Q: What does r2SCAN meta-GGA give for the (213) surface of Pd$_{5}$AgHg$_{2}$ (I4/mmm)?
A: The γ$_{surf}$ is 1.29 J m⁻².